Computed values

Within transition-state theory on r²SCAN+rVV10 (no better than guessing on published processes), the initial uptake of (benzene)(1,3-cyclohexadiene)ruthenium after the inhibitor butanethiol (100 Pa; a full layer wherever it stays) on bare TiN(100) substrate compared with an amorphous Si3N4 substrate exposing 4.3 NH2 and 4.3 NH sites per nm² (at 10 Pa precursor) (remark: this method missed its lab check on sticking probabilities; first steps on ideal surfaces, not a film's selectivity; one patch of a glass that a learned potential made; the limits are for a further step that takes 1 s or no time; the slab has a lower form; this approach missed its lab check on selectivity; uptake on Si3N4 may be too low; uptake on TiN(100) may be too low) is found to have a lower limit of log10 of the uptake rate on TiN(100) over that on Si3N4 at 150 °C of -51.7, a lower limit of log10 of the uptake rate on TiN(100) over that on Si3N4 at 250 °C of -41.9, a lower limit of log10 of the uptake rate on TiN(100) over that on Si3N4 at 350 °C of -35.2, a log10(r_TiN(100)/r_Si3N4) upper bound (150 °C) of -47.1, a log10(r_TiN(100)/r_Si3N4) upper bound (250 °C) of -35.4 and a log10(r_TiN(100)/r_Si3N4) upper bound (350 °C) of -27.6.